| crystal | space group | case | theory | remark | result |
|---|---|---|---|---|---|
| TaWS3Se | Cm | - | vdW-DF3-opt1 | - | ΔEf -1.00 eV per atom |
| Fe5Co6Si | Immm | - | PBEsol | - | longitudinal sound speed in the polycrystalline material 6.322 km/s; isotropic aggregate VS 3.283 km/s; ΘD (elastic) 494.1 K |
| Ce2Si7 | Cmmm | - | PBEsol | - | ΔEf -0.44 eV per atom |
| Ag2Cu3 | I4/mmm | (001) slab, slab thickness = 8.7 Å | MS0 | doubtful | work function Φ 4.36 eV |
| Ga3PAs2 | Cmc21 | (010) slab, slab thickness = 10.2 Å | PBEsol | - | calculated direct band gap 1.112 eV |
| Ti4C2SSe | P-6m2 | - | optB86b-vdW | - | electronic density of states near the Fermi level (within about 0.4 eV) 0.327 states/eV per atom |
| Rb2NaMnO4 | P21/m | (010) slab, slab thickness = 11.9 Å | HSE06 | - | total magnetic moment per atom 0.25 Bohr magnetons per atom |
| Hf4O | - | (010)-oriented film, thickness ~14 Å, Sn replacing the outermost Hf atoms | PBEsol | - | work function Φ 4.37 eV |
| Cd2ZnTe3 | C2 | - | HSE06 | - | lattice constant a 14.38 Å; unit-cell parameter b 6.415 Å; lattice parameter c 9.089 Å; density ρ 5.626 g cm⁻³; average nearest-neighbor distance ⟨dNN⟩ 2.728 Å; interaxial angle β in the conventional cell 108.6 degrees |
| Rh3Al2Pt22 | P1 | long dopant–dopant distance | HSE06 | doubtful: it includes the strain energy of another functional's geometry | pair interaction energy (negative = attractive) 0.301 eV |
| SrMgPdGe2 | I-4m2 | (100) slab, slab thickness = 6.4 Å | r2SCAN | - | surface formation energy 1.09 J/m² |
| In2GaP2As | Cm | (010) slab, slab thickness = 4.1 Å | r2SCAN | - | E_vac − E_VBM 5.55 eV |
| AuIn6Bi2 | P2/m | (100) slab, slab thickness = 13.4 Å | r2SCAN | - | surface formation energy 0.42 J/m² |
| Zn2TaNb3N8 | R-3m | - | PBEsol | - | volume 11.7 A^3/atom |
| Sc4Ir2Pt | R-3m | (10-11) surface, 11.5 Å film | PET-MAD-S 1.6 (machine-learned potential) | - | surface formation energy 1.73 J/m² |
| SrFeO6I | P312 | (11-20) slab, slab thickness = 7.8 Å | HSE06 | not the ground state | CBM depth below vacuum 5.47 eV |
| Au12AgZn3 | P4/mmm | neutral Au interstitial, 32-atom cell | r2SCAN+rVV10 | doubtful | electronic density of states near the Fermi level (within about 0.4 eV) 0.254 states/eV per atom |
| Sc2BiS | R-3m | substitutional W on the Bi site (W_Bi), 1/7 substitution | optB88-vdW | - | electronic density of states near the Fermi level (within about 0.4 eV) 0.648 states/eV per atom |
| Pb5SnSeS5 | Pm | - | r2SCAN | doubtful | hole eff. mass (directional harmonic avg.) 0.125 m₀ |
| Zr2NbAu | P4/mmm | (110) surface, 7.3 Å film | r2SCAN+SOC | - | electronic density of states near the Fermi level (within about 0.2 eV) 1.209 states/eV per atom |
| SrCuO2 | Cmcm | Rb substituting for Sr, 1 in 8 | MACE-MPA-0 (machine-learned potential) | - | substitution energy 3.34 eV |
| CaZn | Cmcm | neutral Ca interstitial (Ca_i), cell size N_atoms = 24 | HSE06 | - | electronic density of states near the Fermi level (within about 0.4 eV) 0.571 states/eV per atom |
| Sr2Ti2AsSbOF2 | I4mm | (100) slab, slab thickness = 8.1 Å | PBEsol | - | E_vac − E_VBM 2.60 eV |
| Ti4SiC2 | Cmcm | - | HSE06 | - | electronic density of states near the Fermi level (within about 0.4 eV) 0.333 states/eV per atom |